{"formula": "underdense amorphous InGaZnO₄ of density 5.24 g/cm³", "case": "Zn atom (bonded to 3 O; to 4 O without the defect; 2.47 Å from the defect) at an O vacancy holding one H (charge -1; as H on metal; the missing O was bonded to 2 Ga and 2 Zn; nearest metals Ga at 1.8 Å, Zn at 2.5 Å, Ga at 2.9 Å, In at 3.3 Å and Zn at 3.5 Å)", "xc": "HSE06 on r2SCAN geometries", "remark": "such values missed their lab check; a learned potential made the glass; it may ionize in a larger cell; metals trap two of the electrons, and in HSE06 such forms are almost never as stable as charge +1; includes a lasting rearrangement of the glass", "⁶⁷Zn NQCC (C_Q) [MHz]": 53.5}
{"formula": "monoclinic (P21/c) Hf₀.₅Zr₀.₅O₂ with Y on 6.25% and Ge on 3.12% of cation sites and compensating vacancies on 1.56% of O sites", "case": "stress-free, one quasi-random Zr15Hf14Y2GeO63 cell", "xc": "PBEsol", "mean static k value at fixed strain": 19.1, "smallest principal component of the clamped static dielectric tensor": 16.1, "intermediate principal static dielectric constant at constant strain": 19.8, "ε_max^S (static, largest principal value)": 21.4}
{"formula": "binding of F⁻ to [ZrF₂(H₂O)₆]²⁺ in aqueous solution to form [ZrF₃(H₂O)₅]⁺ and H₂O", "xc": "ωB97M-V/SMD//B3LYP-D4 with 12 explicit outer waters plus a DLPNO-CCSD(T) correction found without them", "remark": "the same calculation in ωB97M-V/SMD missed its lab check; the method's mean absolute error on like measurements is 2.3 log units", "log K for binding at 25 °C": 4.6}
{"formula": "H atom transfer from adsorbed AlH₃F to the Al-terminated Al₃Ti(110) surface, leaving AlH₂F*", "xc": "harmonic transition-state theory on rev-vdW-DF2", "remark": "this method missed its lab check on barriers", "log10 k_fwd (s⁻¹) at 200 °C": 12.9, "log10 k_fwd (s⁻¹) at 300 °C": 12.9, "log10 k_fwd (s⁻¹) at 400 °C": 13.0, "log₁₀(k_−1/s⁻¹), reverse step, per site with θ = 1 for each reacting adsorbate, T = 300 °C": 12.1}
{"formula": "C2/m β-Ga₂O₃ with 2.78% I-for-O substitution (1.6×10²¹ dopants per cm³)", "case": "periodic array of neutral dopants, site beside 3 Ga (1 of them tetrahedral), at the undoped r2SCAN lattice, no spin-orbit coupling", "xc": "HSE06 on r2SCAN geometries", "remark": "not checked against measurements; forms that distort the whole host were lower", "energy shift of the top of the valence band on doping, with the cores of the host atoms lined up [eV]": -0.123, "Bloch character retained by the valence band edge [%]": 73, "I contribution to the valence band maximum [%]": 1.5, "E_C(doped) − E_C(undoped) with the host cores aligned [eV]": -0.128, "band-unfolding weight of the CBM state [%]": 92, "CBM weight on I [%]": 1.6}
{"formula": "initially bare (101̄0) surface of AlN after replacing 1.1 N per nm² with 3 Br each", "case": "0.93 nm² cell", "xc": "r2SCAN+rVV10", "remark": "from a provisional projection", "ICOHP(Br-Al), mean for added Br bonded to 1 Al [eV]": -6.60, "ICOBI-derived mean bond order of Br–Al bonds formed by added Br having 1 Al in the first coordination shell": 0.86}
{"formula": "an SnS-type monolayer of SnSe", "case": "at +4% strain along the armchair axis with the other axis held, in a form with the cell's two metals shifted opposite ways, on the polar form's lattice", "xc": "r2SCAN+rVV10", "remark": "not checked against measurements", "E_tot w.r.t. the polar form [meV per 4-atom cell]": 95.61}
{"formula": "an isolated pair of neutral S and Cu atoms", "case": "lowest electronic state found, head-on collision, by centre-of-mass energy", "xc": "scalar-relativistic CCSD(T)", "remark": "not checked against measurements", "distance of closest approach at 1000 eV [Å]": 0.4805}
{"formula": "CH₃CHCHC(ads) → CH₂CHCHC(ads) + H(ads) on Si-terminated C54-phase TiSi₂(111)", "xc": "r2SCAN+rVV10//rev-vdW-DF2", "remark": "not checked against measurements; the surface itself rearranges", "reaction energy at infinite separation of the adsorbed species [eV]": 0.15}
{"formula": "amorphous Ga-Zn oxide (Ga:Zn = 2:1)", "case": "O atom (neighbours Ga at 1.86 Å (which has 4 O), Zn at 1.97 Å (4 O), Zn at 2.09 Å (5 O); H at 2.10 Å; 2.09 Å from the defect) at an O vacancy holding two H (charge +1; as two H on metals; the missing O was bonded to 2 Ga and 2 Zn; nearest metals Ga at 2.2 Å, Zn at 2.4 Å, Ga at 2.4 Å, Zn at 2.6 Å and Ga at 3.6 Å)", "xc": "r²SCAN", "remark": "a learned potential made the glass; this form is never the stable one in HSE06", "¹⁷O isotropic hyperfine coupling constant [MHz]": -48.0, "oxygen-17 principal hyperfine parameter A of smallest magnitude [MHz]": -18.0, "intermediate-magnitude principal value of the ¹⁷O hyperfine tensor [MHz]": -19.0, "largest-magnitude ¹⁷O A-tensor principal component [MHz]": -106}
{"formula": "gaseous Ru(acac)2(CO)2", "case": "10 Pa in 100 Pa of N2, acac: acetylacetonate", "xc": "unimolecular rate theory on ωB97M(2)//PBE0-D3(BJ)", "remark": "the same calculation in ωB97M-V missed its lab check on main-group rates", "log10 of the upper limit to the total single-step unimolecular decomposition rate in s⁻¹ at 100 °C": -6.2, "log10 of the upper limit to the total single-step unimolecular decomposition rate in s⁻¹ at 200 °C": -1.1, "log10 of the upper limit to the total single-step unimolecular decomposition rate in s⁻¹ at 300 °C": 2.2, "log10 of the upper limit to the total single-step unimolecular decomposition rate in s⁻¹ at 400 °C": 4.6, "temperature at which the upper bound on the total single-step unimolecular decomposition rate constant reaches 0.01 s⁻¹ [°C]": 180}
{"formula": "Si₃Ge:As (P-4m2, [As] = 7.5×10²⁰ cm⁻³, 2.08% of Si sites)", "case": "ordered alloy, periodic array of neutral dopants, site beside 2 Si and 2 Ge, at the undoped r2SCAN lattice, site symmetry mm2", "xc": "r²SCAN", "remark": "not checked against measurements; another form is close in energy, and other methods may prefer it", "change in the Fermi level's height above the CBM on including SOC (rigid bands of the undoped host filled with as many electrons) [eV]": 0.000}
{"formula": "wurtzite AlN with Sr on 12.5% of the cation sites and Si on 12.5% of the cation sites", "case": "stress-free, one quasi-random Al36Sr6Si6N48 cell, single domain", "xc": "r2SCAN+rVV10", "remark": "not checked against measurements", "33 component of the piezoelectric stress tensor e [C m⁻²]": 1.06, "31 component of the piezoelectric stress tensor e [C m⁻²]": -0.42, "15 component of the piezoelectric stress tensor e [C m⁻²]": -0.37, "e31,eff of a substrate-clamped thin film [C m⁻²]": -0.75}
{"formula": "threefold-coordinated Ge atom with three Ge neighbors close to the interface of Ge(001) with nitrided GeO₂", "case": "0.9 Å into the Ge from interface 1, total charge 0, reaction: Ge• + H2 → Ge-H + H", "xc": "HISS", "remark": "one path at one site in one model; the released atom ends up bonded, not free; not checked against measurements", "initial-state energy on the reaction path, measured from the bare neutral dangling bond and isolated H₂ [eV]": 0.27, "apparent activation energy relative to the separated neutral dangling bond and gas-phase H₂ [eV]": 1.42, "reaction energy at infinite separation of reactants and products [eV]": 1.38}
{"formula": "beryllium- and hafnium-codoped wurtzite AlN, with 4.17% and 4.17% of cation sites occupied, respectively", "case": "stress-free, one quasi-random Al44Be2Hf2N48 cell, single domain", "xc": "r²SCAN", "remark": "not checked against measurements", "33 component of the piezoelectric stress tensor e [C m⁻²]": 1.58, "31 component of the piezoelectric stress tensor e [C m⁻²]": -0.56, "15 component of the piezoelectric stress tensor e [C m⁻²]": -0.27, "e31,eff of a substrate-clamped thin film [C m⁻²]": -1.06}
{"formula": "Mo(111) surface reaction MoO((CH₃)₃CN) → MoO + (CH₃)₃CN (all species adsorbed)", "xc": "RPBE//rev-vdW-DF2", "E_a from the adsorbed reactant [eV]": 1.15}